Computed values

With Ziman's formula (on r2SCAN's electron-phonon coupling, with PBEsol's spin-orbit correction), we obtain for monoclinic Sc5SiTe5 (space group C2/m) a temperature coefficient of the phonon-limited resistivity at 300 K (r2SCAN, with any spin-orbit correction) of 0.369 % per K.
With Ziman's formula (on r2SCAN's electron-phonon coupling, with PBEsol's spin-orbit correction), we obtain for YHf2N3 (space group P63/mmc) (spin-orbit: if heavy) a temperature coefficient of the phonon-limited resistivity at 300 K (r2SCAN, with any spin-orbit correction) of 0.446 % per K.